Computed values

- Ge2STe, sheet: HSE06 calculated bandgap energy 1.04 eV